DFT results

step N$_2$O* → NO* + N* on hfac-precovered Rh(111) (1.3 hfac/nm²), 1.57 nm² cell, hfac: hexafluoroacetylacetonate | optB88-vdW//rev-vdW-DF2 (remark: not checked against measurements) | reaction energy (each species adsorbed separately): -1.82 eV
H$_2$O* → OH* + H* on Ru(0001) precovered with 1.3 cod nm⁻², 1.59 nm² cell, cod: 1,5-cyclooctadiene | r2SCAN+rVV10//rev-vdW-DF2 (remark: not checked against measurements) | reaction energy (each species adsorbed separately): -0.57 eV
Al(CH$_3$CH(CH$_2$)CH$_3$)3* → Al(CH$_3$CH(CH$_2$)CH$_3$)2* + CH$_3$CH(CH$_2$)CH$_3$* on Al-terminated Ni$_2$Al$_3$(10$\bar{1}$1) | RPBE//rev-vdW-DF2 (remark: this method puts whole depositions too far uphill) | reaction energy (each species adsorbed separately): -1.04 eV
decomposition of surface-bound CH$_2$C(O)O to surface-bound CHC(O)O and hydrogen adatom on Ir(100) | r2SCAN+rVV10//rev-vdW-DF2 (remark: not checked against measurements) | reaction energy (each species adsorbed separately): -0.23 eV
the reaction CH3CHNCH3* → CH3CNCH3* + H* on Al-terminated NiAl(100) | r2SCAN+rVV10//rev-vdW-DF2 (remark: not checked against measurements) | reaction energy (each species adsorbed separately): -0.14 eV
H loss from adsorbed CH$_3$CH$_2$OH to give CH$_3$CHOH* and H* on Mo(110) after preadsorption of 2.3 C5H5 per nm², 1.75 nm² surface supercell | rev-vdW-DF2 (remark: not checked against measurements) | reaction energy (each species adsorbed separately): -0.43 eV